Calculated properties

| Formula | Symmetry | System | Method | Remark | Result |
|---|---|---|---|---|---|
| Al₃Ru₂ | I4/mmm | F hopping between interstitial positions | DFT-r2SCAN | not checked against measurements; the barrier differs much at the rougher settings that chose the path | classical energy barrier to three-dimensional migration (no ZPE) 2.26 eV; zero-point-corrected energy barrier to three-dimensional migration 2.27 eV |
| amorphous In-Ga-Zn oxide (In:Ga:Zn = 4:2:3) | - | O atom (bonded to 3 In and 1 Zn; 2.91 Å from the defect) at interstitial H (charge +1; as a hydroxyl; nearest metals Zn at 2.3 Å, Zn at 2.6 Å, Zn at 2.7 Å, In at 2.8 Å and In at 2.8 Å) | HSE06 on r2SCAN geometries | such values missed their lab check; a learned potential made the glass | nuclear quadrupole coupling constant C_Q of ¹⁷O 1.80 MHz |
| a 5-layer stack of MoS2 in AbA BaB AcA CaC AcA stacking | - | sites lettered from the bottom, anions in capitals | DFT (LDA) | not checked against measurements | a (fixed at the monolayer value) 3.120 Å; potential step (top vacuum minus bottom vacuum) -83.3 mV; vertical electric polarisation P_2D (upwards taken as positive) -0.738 pC/m |
| GaInO₄Zn | P2/m | vacancy-Al pair (V_O–Al_Ga), Ga and Zn ordered in rows, charge 0, on the O site with 2 Ga at 1.88 to 2.15 Å and 2 Zn at 1.97 Å | DFT-r2SCAN | such values missed their lab check | mean initial-state O 1s binding energy shift of 2 atoms at 4.1 Å from the defect centre, relative to the pristine crystal -0.04 eV |
| HfZrO4 | Pc | Ga on Hf's site, net spin 0 μB at charge -1 and 1 μB at charge -2 | DFT-r2SCAN | one charge is never the lowest (negative U); one charge would lose its carrier to a band; from an extrapolated curve; such values missed their lab check | Franck–Condon energy EFC in final charge state -2, from the ground-state geometry of initial charge state -1 0.95 eV; Huang–Rhys factor for lattice relaxation after the charge-state change -1 → -2, evaluated in charge state -2 30 |
| rutile (110) TiO₂/HfO₂ SL | - | 3 and 1 cation planes in turn, stress-free, space group Pm, the ideal rutile cell's axes a ≤ b | DFT-PBEsol | not checked against measurements; the rutile cell can't hold a distortion that may lower it; the cell is polar, so this may be a frozen ferroelectric's response; undoped rutile TiO2 comes out much too soft | polarization estimated from nominal ionic charges 8.2 μC/cm² |
| Al(CH₃CH(CH₂)CH₃)(Me-amd)_ad → Al(Me-amd)_ad + CH₃CH(CH₂)CH₃_ad on an IrAl(110) slab with a mixed Al/Ir top layer | - | Me-amd: N,N'-dimethylacetamidinate | harmonic transition-state theory on optB88-vdW//rev-vdW-DF2 | the same calculation in rev-vdW-DF2 missed its lab check on barriers | decadic logarithm of the forward rate coefficient in s⁻¹ at 200 °C 2.9; decadic logarithm of the forward rate coefficient in s⁻¹ at 300 °C 4.8; decadic logarithm of the forward rate coefficient in s⁻¹ at 400 °C 6.2; log10 of the reverse rate constant in s⁻¹ at 300 °C, per site at unit coverages 3.6 |
| N(CH₃)₂ adsorbed on the Mo(110) surface precovered with 10.7 × 10^14 O atoms/cm² | - | 1.12 nm² cell | r2SCAN+rVV10//rev-vdW-DF2 | the same calculation in rev-vdW-DF2 missed its lab check on clean surfaces; the layer has a lower arrangement that the search missed | formation energy taking CH₄(g), NH₃(g) and H₂(g) as reference states 0.73 eV; change in adsorption energy relative to the clean surface (positive = weaker binding) 0.07 eV |
| gaseous Cu(nacnac)(NH3)⁻ | - | doublet, in loosely held pieces, anion of: ammine(N,N'-dimethyl-2,4-pentanediiminato)copper | ωB97X-D3(BJ) | the ion is at best metastable | smallest Cu–N separation 1.990 Å |
| IrCl(CO)₃ + O → IrCl(CO)₂ + CO₂ reaction with all species adsorbed on Ir(111) | - | - | harmonic transition-state theory on rev-vdW-DF2 | this method missed its lab check on barriers; the saddle is only one stage's, and another may be higher; DFT didn't follow the whole path | log10 k_fwd (s⁻¹ per site, unit coverages) at 200 °C 0.1; log10 k_fwd (s⁻¹ per site, unit coverages) at 300 °C 2.3; log10 k_fwd (s⁻¹ per site, unit coverages) at 400 °C 3.8; log10 of the reverse rate constant in s⁻¹ at 300 °C, per site at unit coverages 2.2 |
| gas-phase reaction TaF4(NEt2) → TaF4 + NEt2 | - | - | ωB97M-V//PBE0-D3(BJ) | not checked against measurements | bond dissociation enthalpy (BDE) at 298 K 352.1 kJ mol⁻¹; ΔGr at 298 K and 1 bar 295 kJ mol⁻¹; ΔGr at 500 K and 1 bar 255 kJ mol⁻¹; ΔGr at 700 K and 1 bar 215 kJ mol⁻¹ |
| monoclinic ZrO₂, space group P21/c, doped with neodymium (6.25% of cation sites) and containing 1.56% compensating oxygen vacancies | - | clamped to the polar phase's (001) plane at +2% biaxial strain, in its own lowest orientation, one quasi-random Zr30Nd2O63 cell | DFT-PBEsol | not checked against measurements | shortest lattice parameter of the pseudocubic cell 5.175 Å; middle pseudocubic lattice parameter 5.176 Å; longest pseudocubic lattice constant 5.385 Å |
| TiO₂ (anatase, (101) surface, no adsorbates) | - | ordered monolayer of the carboxylic acid C13H26O2 (R-COOH → RCOO* + H*, R = dodecyl, H* on a surface anion) | rev-vdW-DF2 | not checked against measurements; a small difference, which magnifies errors | differential reaction energy per molecule from 2.58 to 3.45 molecules/nm² (negative = favorable) -2.2 eV; differential reaction energy per molecule from 3.45 to 5.17 molecules/nm² (negative = favorable) -2.1 eV |
| WCl₆ on the bare CoSi₂(111) surface, terminated by a complete Si-Co-Si trilayer | - | coverage 0.91 per nm², reacted: split into WCl5 (on Co and Si) and Cl (on Si), 1 W-Cl bond opened | r2SCAN+rVV10 | not checked against measurements; other products may be lower | reaction energy for chemisorption from the gas, with reaction at the surface (negative = exothermic) -2.90 eV |
| reaction Al(N(CH3)2)(dmap)* → Al(dmap)* + N(CH3)2* on Al-terminated θ-CuAl2(001) | - | dmap: 1-dimethylamino-2-propoxide | r2SCAN+rVV10//rev-vdW-DF2 | this method puts whole depositions too far uphill | ΔE_rxn (species adsorbed separately) 0.13 eV |
| bare tetragonal W2N(001), of the β-Mo2N type | - | aniline adsorbed, 1.46 nm² cell, gas at 10 Pa | transition-state theory on rev-vdW-DF2//r2SCAN+rVV10 | not checked against measurements; its electronic state is in doubt; the slab has a lower form | log10 θeq of the intact molecule at 250 °C, neglecting reactions 0.0 |
| gas-phase reaction SiH4 + HF → SiH3F + H2 | - | - | transition-state theory on r2SCAN-D4//PBE0-D3(BJ) | not checked against measurements; the barrier from the reactants' complex may be much higher | base-10 logarithm of the per-molecule reaction rate in s⁻¹ at 200 °C and p(co-reactant) = 100 Pa -8.3; base-10 logarithm of the per-molecule reaction rate in s⁻¹ at 300 °C and p(co-reactant) = 100 Pa -6.1; base-10 logarithm of the per-molecule reaction rate in s⁻¹ at 400 °C and p(co-reactant) = 100 Pa -4.6 |
| all-amorphous HfO₂-on-InGaZnO₄ stack | - | O atom (bonded to 1 H at 0.97 Å, 1 Ga at 2.04 Å and 1 Hf at 2.27 Å; bonded to the added H; 0.4 Å into the amorphous InGaZnO4 from the interface) at interstitial H (charge +1; 0.5 Å into the amorphous HfO2 from the interface) in a stack | PBEsol ΔSCF on HSE06 geometries | atoms' shifts narrowly missed their lab check; one small model of the interface | O 1s core-level shift with respect to the mean binding energy in the interior of a-InGaZnO₄ without the defect 1.64 eV; O 1s binding energy shift due to initial-state effects, relative to the line averaged over the interior of the amorphous InGaZnO₄ before the defect is introduced 0.88 eV; final-state contribution to the O 1s core-level shift relative to the mean line inside defect-free amorphous InGaZnO₄ 0.76 eV |
| a 4-layer stack of BN in Ab Bc Ca Bc stacking | - | sites lettered from the bottom, anions in capitals | r2SCAN+rVV10 | not checked against measurements | projected weight of the lowest-energy conduction band state on layer 1 from the bottom 9 %; projected weight of the lowest-energy conduction band state on layer 2 from the bottom 29 %; projected weight of the lowest-energy conduction band state on layer 3 from the bottom 53 %; projected weight of the lowest-energy conduction band state on layer 4 from the bottom 9 % |
| Si₀.₅Ge₀.₅(100)-(2×1), one H per dimer atom, with 6.5 H per nm² then replaced by Cl | - | 1.23 nm² cell | r2SCAN+rVV10 | one random arrangement of the alloy | average Bader charge, before surface modification, on surface Si atoms that receive 1 added Cl 0.86 e; ⟨q_Bader⟩ after modification, surface Si coordinated by 1 added Cl 0.94 e; pre-modification mean length of intact back-bonds to Ge and Si at surface Si sites that receive 1 added Cl 2.398 Å; average length of intact back bonds to Ge and Si after modification, for surface Si bonded to 1 added Cl 2.402 Å |
| gaseous W(NH2NH)Cl4 | - | - | ωB97M-V//ωB97X-D3(BJ) | - | spin multiplicity of the ground state 2 |
| short-circuited Pt(111)/wurtzite Al₀.₆₇Sc₀.₃₃N(0001)/Pt(111) capacitor | - | 8 cation planes thick, ordered alloy with zigzag chains of the rarer cation, fcc Pt strained to fit the film, single domain, with 1 N added for each outermost cation at its top interface, at the bottom electrode | LDA on r2SCAN+rVV10 geometries | the same calculation in r2SCAN+rVV10 missed its lab check; an interface reacted; includes any change in the interface's bonding | change in electron barrier height on polarisation reversal (pointing away from the electrode minus towards it) -0.32 eV |
| Si₂Ti | Fddd | isolated 1.7 nm thick (001) slab, with a the shortest axis and c the longest, 8 atomic layers, with 5.1 O atoms/nm² adsorbed in an ordered layer on the top face | RPBE on rescaled r2SCAN geometries | not checked against measurements | surface binding energy per adsorbed O atom with respect to ½ O₂ (negative if favourable, not ZPE-corrected) -3.15 eV |
| H₂_ad on the rhodium (211) facet already bearing Cp ligands at a surface density of 2.2 nm⁻² | - | 1.78 nm² cell | rev-vdW-DF2 | the layer rearranges into a higher form than its reference, and a lower one may exist; it may split as it lands | d_min(H–Rh), adsorbate H to surface Rh 1.70 Å; length of the H–H bond in the adsorbed state 0.92 Å |
| a-HfO₂ slab with 6.7 surface OH per nm² | - | reaction HfCl4 → HfCl3* + Cl* at a full inhibitor layer of butylphosphonic acid (bound by BuPO3H2 + OH* → PC4H10O3* + H2O; 3.3 per nm²), 1.19 nm² cell | ωB97M-V//r2SCAN+rVV10 | not checked against measurements; one patch of a glass that a learned potential made | reaction energy from the separated reactants to the adsorbed products -1.53 eV |
| O₂Zr | P4₂/nmc | Co interstitial | r2SCAN with HSE06 band edges | a lower state may be missing; a further charge may be stable; the carriers may be the host's own; a charge may not be stable | highest stable charge q 7 e |
| O vacancy occupied by a single H atom in amorphous In-Ga-Zn-O (In:Ga:Zn = 4:1:1) | - | charge 0, with H bonded to In at 1.86 Å, In at 1.90 Å, and 2.35 Å from the nearest O | DFT-r2SCAN | a learned potential made the glass | Bader net charge on hydrogen -0.43 e |
| amorphous SiO₂ surface with OH at an areal density of 4.1 nm⁻² | - | Si atom (in Cl2Si; bonded to 2 Cl, and to O and Si of the surface) of reacted SiCl2 (inserted into a surface Si-O bond), coverage 0.69 per nm² | PBEsol ΔSCF on r2SCAN+rVV10 geometries | not checked against measurements; one small patch, and a learned potential made the glass; the surface is metastable, as it has a lower form; other products may be lower | shift in Si 2p3/2 core ionisation energy relative to silicon attached to 2 Cl in SiCl₂ gas -0.93 eV |
| amorphous In-Ga-Zn oxide (In:Ga:Zn = 2:1:2) | - | O atom (bonded to 2 In and 1 Zn; 3.43 Å from the defect) at interstitial H (charge -1; as a hydroxyl; nearest metals In at 2.6 Å, In at 2.6 Å, Zn at 2.7 Å, Zn at 2.8 Å and Zn at 3.0 Å) | HSE06 on r2SCAN geometries | such values missed their lab check; a learned potential made the glass; it may ionize in a larger cell; metals trap two of the electrons, and in HSE06 such forms are almost never as stable as charge +1; includes a lasting rearrangement of the glass | nuclear quadrupole coupling constant C_Q of ¹⁷O 5.79 MHz |
| PtF₆/PtSi(011), Si-terminated, axes b < a < c | - | - | detailed balance with unit sticking on rev-vdW-DF2 | this method missed its lab check on binding energies; some starts fell apart, so it may be short-lived | log10(k_des/s⁻¹) at 200 °C -51.1; log10(k_des/s⁻¹) at 300 °C -39.3; log10(k_des/s⁻¹) at 400 °C -31.1 |
| aqueous half-reaction [Cu(C3H5NO2S)(H2O)3] + e⁻ ⇌ [Cu(C3H5NO2S)(H2O)]⁻ + 2 H2O | - | ligand, in any protonation state: L-cysteinate | ωB97M-V/SMD//B3LYP-D4 with 12 explicit outer waters | the method's mean absolute error on like measurements is 0.19 V | standard electrode potential relative to the standard hydrogen electrode (SHE) -0.17 V |
| alpha-Al₂O₃ | - | H-vacancy pair (Hᵢ–V_O), charge 0, spin 1/2, about C1 symmetry, nucleus: O with 4 Al at 1.82 to 2.00 Å, 4.52 Å from the atom with the most spin | PBEsol on HSE06 geometries | this charge is never the stable one | ¹⁷O isotropic hyperfine coupling constant -42.5 MHz; oxygen-17 anisotropic hyperfine constant b, defined by A∥ = a + 2b -4.30 MHz; nuclear quadrupole coupling constant of ¹⁷O 1.96 MHz; local spin population from Voronoi analysis 0.030 electrons |